First-principles data

compound, symmetry, case, functional, calculated minimum direct band gap [eV]
ordered Sr0.5Ca0.5Y2O4, F-43m, "(001) biaxial strain, ε = -0.8%", HSE, 5.750
IrLi2AgH6, P-3m1, "+1% equibiaxial strain in (0001), other strain components zero", GGA-PBEsol, 2.385
LuTaSe4, P2/c, -, HSE, 1.233
Cd3Be5Se4Te4, R3m, -, GGA-PBEsol, 0.281